First-principles data

At the GAM level, Mg<sub>3</sub>Y<sub>3</sub>RhSi<sub>2</sub> in P-62m, No. 189 shows a near-Fermi-level density of states (DOS, window half-width ≈ 0.2 eV) of 0.540 states/eV per atom.